Rb3Sc2InS6 (C2/m) by HSE06 → calculated band gap 2.81 eV